Simulation summary

We ran r2SCAN+rVV10 on AlCl₃ on an otherwise clean W(110) surface (adsorbed without dissociation, 0.88/nm²) (remark: at best metastable, as a reacted form is lower in r2SCAN+rVV10) and found that its shortest bond from adsorbate Al to surface W is 2.70 Å, its shortest bond from adsorbate Cl to surface W is 2.56 Å and its largest change in Al-Cl bond length on adsorption is 0.197 Å.